Simulation summary

With HISS, we obtain for the (11-20) facet of Ni2Sn (P6_3/mmc, No. 194) (film 8.5 angstroms in thickness) a calculated band gap of 0.00 eV. With DFT (r2SCAN), we obtain for Fe5Al6 (Immm, No. 71) a calculated band gap of 0.00 eV.